DFT results

orthorhombic TaNd$_2$LaO$_7$ [#62]; HSE06 hybrid DFT (remark: 4f moments left out); magnetization M: 0.00 μ_B/atom
trigonal K$_3$Cs$_4$Ge$_{13}$ [#156]; r2SCAN meta-GGA; magnetization M: 0.00 μ_B/atom
rosiaite-type SrSb$_2$O$_6$; r2SCAN+rVV10; magnetization M: 0.00 μ_B/atom
orthorhombic Hg$_4$Mg$_{11}$GeTe$_{16}$ [#25]; HSEsol; magnetization M: 0.00 μ_B/atom
monoclinic TcSi$_{22}$O$_{48}$P [#5]; r2SCAN meta-GGA (remark: the magnetic order is undecided); magnetization M: 0.06 μ_B/atom
triclinic Fe$_{11}$TiP$_8$O$_{32}$ [#2]; r2SCAN+U (remark: the magnetic order is undecided); magnetization M: 0.04 μ_B/atom
cotunnite HfO$_2$ [#62]; r2SCAN meta-GGA; magnetization M: 0.00 μ_B/atom
trigonal Co$_5$Ge [#164]; r2SCAN meta-GGA; magnetization M: 1.48 μ_B/atom
Mg2Zr2N [P-3m1]; r2SCAN meta-GGA; magnetization M: 0.00 μ_B/atom
trigonal Ga$_5$Pt$_3$Ge [#156]; r2SCAN meta-GGA; magnetization M: 0.00 μ_B/atom
rhombohedral Ta$_2$HfB$_2$C$_2$ [#166]; r2SCAN meta-GGA; magnetization M: 0.00 μ_B/atom
monoclinic NiY$_3$ [#12]; r2SCAN meta-GGA; magnetization M: 0.26 μ_B/atom
NaNi₂SbAs₂ [P6₃/mmc, #194]; r2SCAN meta-GGA; magnetization M: 0.00 μ_B/atom
triclinic MoNd$_2$Te$_4$O$_{14}$ [#2]; r2SCAN meta-GGA (remark: 4f moments left out); magnetization M: 0.00 μ_B/atom
orthorhombic Al$_2$PtOsY$_2$ [#26]; r2SCAN meta-GGA; magnetization M: 0.00 μ_B/atom
Hf2N [Pnnm]; r2SCAN meta-GGA; magnetization M: 0.00 μ_B/atom